A15 V3Si (at p = 12 GPa) was studied in PBEsol, where its electronic density of states near the Fermi level (within about 0.2 eV) equals 1.470 states/eV per atom. Within r²SCAN+D3(BJ), hexagonal ScIn2Sb2As (P-6m2, no. 187) (remark: doubtful) is found to have an electronic density of states near the Fermi level (within about 0.2 eV) of 0.055 states/eV per atom. Within PBEsol, tetragonal WGeSi (I4mm, no. 107) (+2.25% biaxial (100) strain at constant perpendicular cell length) is found to have an electronic density of states near the Fermi level (within about 0.2 eV) of 0.221 states/eV per atom, a ⟨v_F⟩ of 4.569 10⁵ m/s, an energy difference ΔE with respect to the unstrained lattice of 22.02 meV per atom and a ⟨σ_∥⟩ (tension positive) of 10.41 GPa. Within r²SCAN, orthorhombic ordered W0.5Mo0.5 (Cmme, no. 67) (+0.8% isotropic strain within the (001) plane) is found to have an electronic density of states near the Fermi level (within about 0.2 eV) of 0.487 states/eV per atom, an energy difference ΔE with respect to the unstrained lattice of 2.825 meV per atom and a ⟨σ_∥⟩ (tension positive) of 3.689 GPa. trigonal NbTa2O6 (P-3m1, no. 164) (-2.4% isotropic strain within the (0001) plane) was studied in PBE, where its electronic density of states near the Fermi level (within about 0.2 eV) equals 1.024 states/eV per atom and its ⟨σ_∥⟩ (tension positive) equals -5.019 GPa. Within rev-vdW-DF2, Pt3S2Se4 (P-3m1) (remark: doubtful) is found to have an electronic density of states near the Fermi level (within about 0.2 eV) of 0.183 states/eV per atom. Within PW91, trigonal V6AsN2 (P312, no. 149) is found to have an electronic density of states near the Fermi level (within about 0.2 eV) of 0.798 states/eV per atom. Within PBE, cubic V6FeAu (Pm-3, no. 200) (lattice fixed to that of V6FeNi) is found to have an electronic density of states near the Fermi level (within about 0.2 eV) of 0.971 states/eV per atom. tetragonal TiYAl2O6 (P4/mmm, no. 123) (at p = 20 GPa) was studied in PBEsol, where its electronic density of states near the Fermi level (within about 0.2 eV) equals 0.259 states/eV per atom, its spin polarization near the Fermi level equals 98.21 % and its largest atomic spin magnetic moment equals 0.952 Bohr magnetons. orthorhombic Ag3In3SnSb (Pmm2, no. 25) was studied in vdW-DF-cx, where its electronic density of states near the Fermi level (within about 0.2 eV) equals 0.367 states/eV per atom. Within PBE, trigonal Au3CdSn (P3m1, no. 156) (+3.6% shear deformation between [11-20] and [0001]) is found to have an electronic density of states near the Fermi level (within about 0.2 eV) of 0.288 states/eV per atom. An isolated sheet of ReMoSe4 was studied in r²SCAN, where its electronic density of states near the Fermi level (within about 0.2 eV) equals 0.407 states/eV per atom.